RPBE ΔSCF on r²SCAN+rVV10 geometries predicts that a surface Ru atom (bonded to H and 9 Ru, and to C and Si of the adsorbate; 0.1 Å above the adsorbate-free surface's top heavy atom) beside reacted SiMe3(OEt) (split into C4H11OSi (on Ru) and CH3 (on Ru)) on clean Ru(0001) (coverage 0.99 per nm²) (remark: its lab check passed, but had no case like this; other products may be lower) has an EB(Ru 3d5/2) (EF = 0, calibrated to one experimental line) of 279.77 eV and a Ru 3d5/2 binding energy shift relative to the substrate peak of -0.23 eV.